DFT results

PET-OMat-S (machine-learned potential) run on intermetallic CoPt3Al4 [No. 146], pressurized to 3 GPa finished: lowest optical phonon frequency at Γ (imaginary shown as negative) = 95.90 cm-1
PET-MAD-S 1.6 (machine-learned potential) run on cupric oxide (CuO) [No. 156] finished: lowest optical phonon frequency at Γ (imaginary shown as negative) = 34.49 cm-1
DFT-r2SCAN run on beryllium mercury magnesium telluride BeHg2MgTe4 [No. 82] finished: lowest optical phonon frequency at Γ (imaginary shown as negative) = 28.31 cm-1
DFT-PBEsol run on intermetallic Pd2InGa [No. 123] finished: lowest optical phonon frequency at Γ (imaginary shown as negative) = 78.46 cm-1, ab-plane electron-phonon resistivity at 300 K = 17.66 micro-ohm cm, c-axis resistivity due to electron-phonon scattering at 300 K = 18.91 micro-ohm cm, electron-phonon interaction constant lambda = 0.765, 300 K electron mean free path = 5.445 nm